Calculated properties

According to r²SCAN+U, triclinic Bi$_2$MgCrO$_6$ in P$\bar{1}$, triclinic has a logarithmic volume derivative of the magnetic moment of 0.61 and a B of 140 GPa.

According to r²SCAN, cubic (NH$_4$)$_2$NaGaF$_6$ in Fm$\bar{3}$m, cubic has a ΔE(VB1–VB2) of 0.00 eV.

According to r²SCAN, Ba2Pt6GaSn in C2/m has a reflectance at 450 nm of 55 %, a reflectance at 550 nm of 52 %, a reflectance at 633 nm of 52 % and a reflectance at 650 nm of 52 %.

At the r²SCAN level, hexagonal ordered Nb$_2$Ga$_{0.5}$Al$_{0.5}$C in P$\bar{6}$m2, hexagonal shows a position of the reflectivity dip of 470 nm and a reflectivity at the bottom of the spectral dip of 44 %.

According to r²SCAN+rVV10, orthorhombic RbLiThTe$_3$ in Cmcm, orthorhombic has an electric field gradient V$_{zz}$ at Rb of -0.30 ×10²¹ V/m², a η of the EFG at Rb of 0.94, a magnitude of the Rb quadrupole coupling constant of 0.981 MHz, a highest ν$_{NQR}$(Rb) of 0.558 MHz, an electric field gradient V$_{zz}$ at Li of -0.037 ×10²¹ V/m² and a η of the EFG at Li of 0.57.

At the r²SCAN+U level, La3NpO4Cl4 in P4mm shows a width of the fully spin-polarized energy window below the VBM of 2.73 eV and an E$_{CBM}$(opposite spin) − E$_{CBM}$ of 0.02 eV.

At the r²SCAN level, monoclinic YAg(SO$_4$)$_2$ in P2$_1$/m, monoclinic shows a m$_e$* of 0.64 m_0.

According to r²SCAN+rVV10, triclinic C$_{12}$H$_{10}$O$_{16}$Tb$_2$ in P$\bar{1}$, triclinic has a formation energy from the elements of -1.3 eV/atom.

According to r²SCAN, trigonal Sr$_6$Rh$_2$Au in P$\bar{3}$1m, trigonal has a mean Bader charge on strontium atoms of 1.12 e, a mean Bader charge on rhodium atoms of -2.34 e and a mean Bader charge on gold atoms of -2.06 e.

At the r²SCAN+U level, alpha-trilithium hexafluorovanadate shows a m$_e$* of 41.00 m_0.

According to r²SCAN, monoclinic Sc$_2$PdPtSb$_2$ in Pm, monoclinic has a Pd–Sb nearest-neighbor distance of 2.73 Å, a Pt–Sb nearest-neighbor distance of 2.74 Å, a Sc–Pd nearest-neighbor distance of 2.74 Å and a Sc–Pt nearest-neighbor distance of 2.74 Å.

At the r²SCAN level, monoclinic Hf$_3$IrSi$_3$ in C2/m, monoclinic shows a Fermi-level DOS including spin-orbit effects of 0.40 per eV per atom and a cohesive energy including spin-orbit coupling of 6.43 eV/atom.

At the r²SCAN level, orthorhombic Ca$_4$Cu$_3$Al in Pmm2, orthorhombic shows a G of 16.5 GPa, a Young modulus of 43.2 GPa, a Poisson's ratio σ of 0.31, a D$_{calc}$ of 3.15 g/cm³, a B of 37.2 GPa and a universal anisotropy of 1.3.

According to r²SCAN+rVV10, demicheleite-(Cl) (bismuth thiochloride) has a magnitude of the S quadrupole coupling constant of 7.13 MHz, a highest ν$_{NQR}$(S) of 3.87 MHz, an electric field gradient V$_{zz}$ at Cl of -8.31 ×10²¹ V/m², a η of the EFG at Cl of 0.24, a magnitude of the Cl quadrupole coupling constant of 16.4 MHz and a highest ν$_{NQR}$(Cl) of 8.28 MHz.

According to r²SCAN, Sc4HfRu in P4/mmm has a DOS at the Fermi level of 0.91 per eV per atom.

According to r²SCAN+rVV10, Cu2TaSe4 in P-42m has a DOS at the Fermi level of 0.60 per eV per atom.

According to r²SCAN, monoclinic CaY$_2$F$_8$ in Cm, monoclinic has an elastic stiffness constant C$_{11}$ of 177 GPa, an elastic stiffness constant C$_{12}$ of 41.2 GPa, an elastic stiffness constant C$_{13}$ of 27.9 GPa, an elastic stiffness constant C$_{22}$ of 179 GPa, an elastic stiffness constant C$_{23}$ of 46.4 GPa and an elastic stiffness constant C$_{33}$ of 134 GPa.

At the r²SCAN+rVV10 level, HgFrBr2Cl in P4/mmm, tetragonal shows a Fermi-level DOS including spin-orbit effects of 0.09 per eV per atom.

At the r²SCAN level, cubic Y$_6$MgS$_8$ in Fm$\bar{3}$m, cubic (remark: metallic, and in good metals electrons carry most of the heat) shows a K/μ of 1.64, a compressional wave velocity of 6.22 km s⁻¹, a S-wave velocity V$_S$ of 3.61 km s⁻¹, a mean sound velocity v$_m$ of 4.01 km s⁻¹, a T$_D$ of 425 K and an amorphous limit of the lattice thermal conductivity of 0.95 W/(m K).

At the r²SCAN level, rhombohedral Mo$_7$Cr in R$\bar{3}$m, rhombohedral shows a partial DOS of Mo 4d states at E$_F$ per eV and Mo atom of 0.32 and a partial DOS of Cr 3d states at E$_F$ per eV and Cr atom of 0.53.

At the r²SCAN level, the cesium potassium cerium fluoride Cs3K2CeF9 in P-3m1, trigonal shows a density-of-states mass of conduction electrons of 37 m_0, an effective conduction band density of states (300 K) of 5.6e+21 cm⁻³, an energy separation between the two lowest conduction bands of 0.25 eV, a hole eff. mass of 18 m_0, a m$_h$* (DOS) of 25 m_0 and an effective density of states in the valence band at 300 K of 3.1e+21 cm⁻³.

At the r²SCAN+U level, rhombohedral Co$_2$Fe$_3$Ti(PO$_4$)$_6$ in R3, rhombohedral shows a m$_h$* (ab plane) of 7.3 m_0 and an effective mass of holes in the c direction of 17 m_0.

At the r²SCAN+U level, triclinic Mn$_2$TiV$_3$(PO$_4$)$_6$ in P1, triclinic shows a G of 54.5 GPa, a Young modulus of 145 GPa, a Poisson's ratio σ of 0.33, a D$_{calc}$ of 3.31 g/cm³, a B of 140 GPa and a universal anisotropy of 0.30.

According to r²SCAN shifted to the HSE06 gap, rhombohedral GdSiO in R$\bar{3}$m, rhombohedral has a refractive index extrapolated to infinite wavelength of 3.09, a high-frequency dielectric constant ε$_∞$ of 9.52, a n at 589 nm of 3.55, a birefringence in the long-wavelength limit of 0.197, an optical birefringence at 589 nm of 0.797 and a direct-transition absorption onset at α = 1 × 10⁴ cm⁻¹ of 1.41 eV.

According to r²SCAN, orthorhombic GdRhIn$_2$ in Cmcm, orthorhombic has an In 5s PDOS per atom integrated over occupied states of 1.0, a centre of gravity of the occupied In 5s states with respect to the Fermi energy of -6.13 eV, an In 5p PDOS per atom integrated over occupied states of 2.1 and a centre of gravity of the occupied In 5p states with respect to the Fermi energy of -2.88 eV.

According to r²SCAN, tetragonal ordered ScZrSb$_{0.5}$As$_{0.5}$ in I4mm, tetragonal has a CIELAB lightness of 73, an a* of 3, a CIELAB yellow-blue coordinate b* of 8 and a chroma C* of 8.

At the HSE level, triclinic C$_{20}$H$_{15}$BrN$_2$OS in P$\bar{1}$, triclinic shows a calculated bandgap of 3.5 eV.

According to r²SCAN, Mg6MnS8 in Fm-3m has a convex hull distance ΔE$_{hull}$ of 14 meV per atom, an energy of cohesion of 3.96 eV/atom and a D$_{calc}$ of 2.76 g/cm³.

At the r²SCAN+U level, triclinic Tl$_5$Np$_2$Cl$_{12}$ in P1, triclinic shows a convex hull distance ΔE$_{hull}$ of 113 meV per atom and a D$_{calc}$ of 4.71 g/cm³.

According to r²SCAN, monoclinic CsVP$_2$S$_7$ in C2, monoclinic has a Cs 5p PDOS per atom integrated over occupied states of 6.0, an occupied Cs 5p band center relative to the valence band maximum of -8.04 eV, a V 3d PDOS per atom integrated over occupied states of 3.6, an occupied V 3d band center relative to the valence band maximum of -1.70 eV, a P 3p PDOS per atom integrated over occupied states of 2.8 and a S 3p PDOS per atom integrated over occupied states of 4.6.

According to r²SCAN+U, Bi2MgFeO6 in R3 has a net magnetization of 0.0 Bohr magnetons per atom.

At the r²SCAN+rVV10 level, NH4(C2HO4)(C2H2O4)·2H2O in P-1 shows a density-of-states mass of conduction electrons of 8.8 m_0, an effective conduction band density of states (300 K) of 6.5e+20 cm⁻³, an energy separation between the two lowest conduction bands of 0.30 eV, a hole eff. mass of 17 m_0, a m$_h$* (DOS) of 11 m_0 and an effective density of states in the valence band at 300 K of 9.5e+20 cm⁻³.